Calculated properties

We ran r2SCAN+rVV10 on PbBiO2I [C2/m] and found that its volume is 23.3 Å³ per atom. When PaPtSi [P-3m1, trigonal] is calculated with DFT (r2SCAN), the volume is 19.8 Å³ per atom. We ran DFT (PBE) on Li5C3S2 [P-3m1] and found that its volume is 14.4 Å³ per atom. We ran r2SCAN+U on LiMnAlF7 [Cc] and found that its volume is 10.5 Å³ per atom.